the study of doping limits (r2SCAN, against HSE06's band edges) predicts that PrLuO<sub>3</sub> perovskite has an n-type doping limit below the conduction band minimum of 0.928 eV.
the study of doping limits (r2SCAN, against HSE06's band edges) predicts that trigonal Cd<sub>5</sub>Se<sub>4</sub>S in P3m1 has an n-type doping limit below the conduction band minimum of -0.87 eV, a p-type dopability limit above the valence band edge of -0.25 eV and a doping limit (lesser of n-type and p-type) of -0.87 eV.
the study of doping limits (r2SCAN, against HSE06's band edges) gives tetragonal CuAuInAlSe<sub>4</sub> in I-4 an n-type doping limit below the conduction band minimum of 0.71 eV and a p-type dopability limit above the valence band edge of 0.12 eV.
the study of doping limits (r2SCAN+rVV10, against HSE06's band edges) gives monoclinic Ag<sub>2</sub>HgSiTe<sub>3</sub>Se in Cm an n-type doping limit below the conduction band minimum of 0.39 eV and a p-type dopability limit above the valence band edge of 0.04 eV.
the study of doping limits (r2SCAN, against HSE06's band edges) predicts that trigonal neodymium oxysulphide (Nd<sub>2</sub>O<sub>2</sub>S) in P-3m1 has an n-type doping limit below the conduction band minimum of -0.59 eV and a p-type dopability limit above the valence band edge of 0.44 eV.
the study of doping limits (r2SCAN+rVV10, against HSE06's band edges) gives Zr2I3Cl3 in Amm2 an n-type doping limit below the conduction band minimum of 0.285 eV.
the study of doping limits (r2SCAN+rVV10, against HSE06's band edges) gives HgZn2Te3 in Cc an n-type doping limit below the conduction band minimum of 0.318 eV and a p-type dopability limit above the valence band edge of -0.45 eV.
the study of doping limits (r2SCAN, against HSE06's band edges) predicts that LiNbO2 in P63/mmc has an n-type doping limit below the conduction band minimum of 0.43 eV and a p-type dopability limit above the valence band edge of -1.02 eV.
the study of doping limits (r2SCAN, against HSE06's band edges) predicts that LaSnSbO6 in P312 has an n-type doping limit below the conduction band minimum of 0.79 eV and a p-type dopability limit above the valence band edge of 2.92 eV.
the study of doping limits (r2SCAN+rVV10, against HSE06's band edges) gives tetragonal Cu<sub>2</sub>InBSe<sub>4</sub> in I-4 an n-type doping limit below the conduction band minimum of 1.11 eV, a p-type dopability limit above the valence band edge of -0.29 eV and a doping limit (lesser of n-type and p-type) of -0.29 eV.
the study of doping limits (r2SCAN, against HSE06's band edges) predicts that kesterite-type CZGeS has an n-type doping limit below the conduction band minimum of 0.90 eV, a p-type dopability limit above the valence band edge of 0.22 eV and a doping limit (lesser of n-type and p-type) of 0.22 eV.
the study of doping limits (r2SCAN, against HSE06's band edges) gives LiInTe2 in I-42d an n-type doping limit below the conduction band minimum of 0.32 eV, a p-type dopability limit above the valence band edge of 0.39 eV and a doping limit (lesser of n-type and p-type) of 0.32 eV.
the study of doping limits (r2SCAN, against HSE06's band edges) predicts that AgP2 in P21/c has an n-type doping limit below the conduction band minimum of 0.405 eV and a p-type dopability limit above the valence band edge of -1.12 eV.
the study of doping limits (r2SCAN, against HSE06's band edges) gives In2Si2O7 in C2/m an n-type doping limit below the conduction band minimum of -0.70 eV, a p-type dopability limit above the valence band edge of 1.40 eV and a doping limit (lesser of n-type and p-type) of -0.70 eV.
the study of doping limits (r2SCAN, against HSE06's band edges) predicts that Hf7SiO16 in P1 has an n-type doping limit below the conduction band minimum of 1.36 eV.
the study of doping limits (r2SCAN, against HSE06's band edges) gives MgHg2Te3 in Cc an n-type doping limit below the conduction band minimum of -0.24 eV, a p-type dopability limit above the valence band edge of 0.03 eV and a doping limit (lesser of n-type and p-type) of -0.24 eV.
the study of doping limits (r2SCAN, against HSE06's band edges) gives tetragonal titanium tin oxide TiSn<sub>2</sub>O<sub>6</sub> in P4<sub>2</sub>/mnm an n-type doping limit below the conduction band minimum of -0.54 eV, a p-type dopability limit above the valence band edge of 1.03 eV and a doping limit (lesser of n-type and p-type) of -0.54 eV.
the study of doping limits (r2SCAN+rVV10, against HSE06's band edges) gives monoclinic Ag<sub>2</sub>HgSnTeSe<sub>3</sub> in Cm an n-type doping limit below the conduction band minimum of -0.22 eV and a p-type dopability limit above the valence band edge of 0.12 eV.
the study of doping limits (r2SCAN+rVV10, against HSE06's band edges) predicts that tetragonal calcium neodymium telluride CaNd<sub>2</sub>Te<sub>4</sub> in I-42d has an n-type doping limit below the conduction band minimum of -0.06 eV, a p-type dopability limit above the valence band edge of 0.92 eV and a doping limit (lesser of n-type and p-type) of -0.06 eV.
the study of doping limits (r2SCAN, against HSE06's band edges) gives forsterite (Mg2SiO4) in Pnma an n-type doping limit below the conduction band minimum of 0.65 eV.
the study of doping limits (r2SCAN+rVV10, against HSE06's band edges) gives tetragonal cadmium beryllium telluride Cd<sub>4</sub>BeTe<sub>5</sub> in I-4 an n-type doping limit below the conduction band minimum of 0.20 eV, a p-type dopability limit above the valence band edge of -0.37 eV and a larger of the n-type and p-type doping limits of 0.20 eV.
the study of doping limits (r2SCAN+rVV10, against HSE06's band edges) gives Cu2HgGeTe2Se2 in C2 an n-type doping limit below the conduction band minimum of 0.023 eV and a p-type dopability limit above the valence band edge of -0.13 eV.
the study of doping limits (r2SCAN, against HSE06's band edges) gives tetragonal CuAlSiTe<sub>4</sub> in I-4 an n-type doping limit below the conduction band minimum of 0.69 eV, a p-type dopability limit above the valence band edge of 0.30 eV and a larger of the n-type and p-type doping limits of 0.69 eV.
the study of doping limits (r2SCAN+rVV10, against HSE06's band edges) gives 4H-stannic sulfide an n-type doping limit below the conduction band minimum of -0.93 eV and a p-type dopability limit above the valence band edge of 0.66 eV.